* delafossite CuAlO2 (space group R-3m, #166), Re_{Cu} center, substituted fraction x = 1/16: r2SCAN lattice constant a 2.846 Å, lattice constant c 17.08 Å, mean distance from the doped site to its 2 nearest neighbours 1.999 Å, change in volume per atom 0.849 %
* Zr2Sn6S11BrTe4 (space group Cm): r2SCAN lattice constant a 13.35 Å, lattice constant b 8.007 Å, lattice constant c 13.25 Å